[rev-vdW-DF2] amorphous InGaZnO4 surface with 6.9 OH groups per nm², band of the symmetric C-H stretch of CH3 bonded to C (2 modes per cell) at the reacting site before the step O-H* + O-SiH2(NEt2)* → (O)2SiH2* + HNEt2 (earlier: SiH2(NEt2)2 binds at O-H and loses NEt2 as HNEt2), supercell cross-section 1.2 nm² (remark: one small patch, and a learned potential made the glass): mean bond length ⟨r⟩ of the stretching bonds = 1.102 Å
[r²SCAN] amorphous phase of In-Ga-Zn-O with 1:4:1 cation stoichiometry, O atom (bonded to 2 Ga; to 3 Ga without the defect; 2.62 Å from the defect) at an O vacancy holding two H (charge +2; as one H on metal and a hydroxyl; the missing O was bonded to 2 Ga and 1 Zn; nearest metals Ga at 1.8 Å, Ga at 1.9 Å, Zn at 2.6 Å, Ga at 2.9 Å and Ga at 3.7 Å) (remark: not checked against measurements; a learned potential made the glass; without the cell's charged background, about 0.2 eV higher per unit of positive charge; with the core hole its sign may differ): ΔEB(O 1s, initial state) with respect to the pristine-film O average = 0.11 eV, O 1s binding energy shift in the initial-state approximation, relative to the same atom without the defect = -0.02 eV
[DFT-LDA] HfO2 with the monoclinic P21/c structure and dual cation substitution by Si (3.12%) and Sn (3.12%), fully relaxed Hf30SiSnO64 supercell, one special quasi-random structure (remark: not checked against measurements): energy relative to the polar o-phase (Pca2_1) = -45.4 meV per formula unit
[r2SCAN+rVV10] (SH + H)/Ge(100)-(2×1) with one pair on every dimer and all pairs oriented alike along the row, band of the antisymmetric C-H stretch of CH3 bonded to N (the higher in wavenumber of 2 such; 3 modes per cell) at the reacting site after the step S-H* + Hf(NMe2)4 → S-Hf(NMe2)3* + HNMe2, supercell cross-section 1.3 nm² (remark: not checked against measurements; the product may have lower forms): IR intensity per cell with the field normal to the surface = 3.4 km/mol
[DD-RSH-CAM] tetragonal ZrSiO4 (I41/amd), silver in an interstitial position (Ag_i) (remark: a lower state may be missing; the carriers may be the host's own; a further charge may be stable; this method missed its lab check): most positive stable charge state = 3 e, lowest value of q among the stable charge states = -1 e
[RPBE] diffusion of the interstitial C along the coincidence interface of Al3Sc(111) with N-terminated WC-type TaN(0001), near-coincidence 1:4 cell, rotated through 0°, TaN layer under -1.6% and -1.6% in-plane strain (remark: the same calculation in r2SCAN missed its lab check; an idealized interface): segregation energy referenced to the identical defect in bulk Al3Sc (negative values favor segregation) = -0.08 eV
[r2SCAN+rVV10] Sc adatom on free-standing 1H-WS2 monolayer with a WS_3 vacancy cut from the upper face, one W removed with three of its S neighbours, adsorbed from above (remark: this method missed its lab check): height relative to the layer mid-plane (negative below) = 0.51 Å
[transition-state theory with Eckart tunneling on PW6B95-D3(BJ)//ωB97X-D3(BJ)] gas-phase ligand exchange Ni(acac)2 + Al(CH3)2Cl → Ni(acac)Cl + Al(acac)(CH3)2, acac: acetylacetonate (remark: not checked against measurements; in ωB97M-V at 300 °C it's limited by collisions, so only an upper bound; a ground state's spin is unsure; overstated, as the saddle lies below the reactants): log10(k∞/cm³ molecule⁻¹ s⁻¹) at 100 °C = -9.6, log10(k∞/cm³ molecule⁻¹ s⁻¹) at 200 °C = -9.5, log10(k∞/cm³ molecule⁻¹ s⁻¹) at 300 °C = -9.8, log10(k∞/cm³ molecule⁻¹ s⁻¹) at 400 °C = -10.5